Simulation summary

Compound, Space group, System, Theory, Bader charge on I [e], Iodine atomic volume V from Bader partitioning [Å^3]
scandium trialuminide, Pm-3m, "I bound to the Al vacancy, I with 4 Sc and 8 Al neighbors", r2SCAN, -1.12, 28.5